First-principles data

r²SCAN+rVV10 run on CaHfCl6 (P-31c) finished: V/N = 28.1 Å³/atom